Computed values

formula, symmetry, functional, remark, result
C5Nb2Si2Ti, "P3m1, no. 156", DFT (r2SCAN), -, enthalpy of formation -0.1 eV per atom
Ag3F7Hf, "R3m, no. 160", DFT (r2SCAN), -, strong-absorption edge at α = 10 × 10⁴ cm⁻¹ 3.327 eV; reflectance at 589 nm 8.907 %; refractive index at a wavelength of 589 nm 1.849; extinction coefficient κ (λ = 589 nm) 0.051; refractive index at a wavelength of 193 nm 1.789; extinction coefficient κ (λ = 193 nm) 0.411
Mn3Co4Ga, P4/mmm, WC, -, density of states N(E) averaged over approximately E_F ± 0.2 eV 0.602 states/eV per atom; spin polarization P close to the Fermi level 94.01 %; maximum site-projected spin moment 2.746 μB
ordered Ge0.5Sn2.5C, "Pm, no. 6", DFT (r2SCAN), "doubtful: the k-mesh, or the interpolation on it, may be too coarse", density of states N(E) averaged over approximately E_F ± 0.2 eV 0.411 states/eV per atom